[DFT (PBEsol)] tetragonal MnRh2Al3 (space group P4/mmm), +3% biaxial (110) strain at constant perpendicular cell length: D(E) averaged from about 0.2 eV below to about 0.2 eV above EF = 0.453 states/eV per atom, electron spin polarization in an energy window around EF = -17.46 %, largest on-site spin moment = 2.104 μB, ΔE vs. the undeformed cell = 27.24 meV per atom, mean in-plane stress σ∥ (positive = tensile) = 10.17 GPa
[r2SCAN meta-GGA] KI2 (space group P-1): Γ-point frequency of the computational cell's topmost phonon branch = 164.4 cm⁻¹
[GFN1-xTB (tight binding)] triclinic ordered Si0.5Sn0.125Ge0.375 (space group P1): cell volume per atom = 23.8 Å³ per atom
[optPBE-vdW] La2PSe (space group P4/mmm): cell volume per atom = 28.3 Å³ per atom
[evGW0@r2SCAN] trigonal RbPbTlBr6 (space group P312), (11-20) biaxial strain, ε = +0.75%: calculated lowest direct bandgap = 3.895 eV
[r2SCAN meta-GGA] orthorhombic RaCu2Cl6 (space group Immm) (remark: doubtful: it relaxed to a cell whose proportions differ from the given one's by over 8%): D(E) averaged from about 0.2 eV below to about 0.2 eV above EF = 0.327 states/eV per atom
[DFT (PBEsol)] tetragonal AgHg2InSe4 (space group I-42m): Hill shear modulus = 14.42 GPa, Young's modulus (Voigt–Reuss–Hill average) = 39.65 GPa, elastic constant C11 = 63.58 GPa, elastic constant C12 = 47.67 GPa, elastic constant C13 = 47.43 GPa, elastic constant C33 = 62.92 GPa
[DFT (PBEsol)] Nb2TaVC2 (space group Cm): longitudinal wave velocity of the polycrystalline aggregate = 6.385 km s⁻¹, isotropic aggregate VS = 3.408 km s⁻¹, Debye temperature from elastic constants = 481.9 K
[r2SCAN meta-GGA] Pb3In2O5Se (space group P4/mmm): hole effective mass (harmonic mean over directions) = 0.486 m0
[HSE06 hybrid DFT] trigonal BaFeZnF6 (space group P312): calculated band gap = 3.26 eV
[PET-OMat-S (machine-learned potential)] ZrTiNi (space group P4/nmm): Hill shear modulus = 39.75 GPa, Young's modulus (Voigt–Reuss–Hill average) = 107.6 GPa, elastic constant C11 = 168.4 GPa, elastic constant C12 = 92.48 GPa, elastic constant C13 = 101.1 GPa, elastic constant C33 = 174.0 GPa
[vdW-DF2] B8 BaO, (10-10) biaxial strain, ε = +2%: cell volume per atom = 22.7 Å³ per atom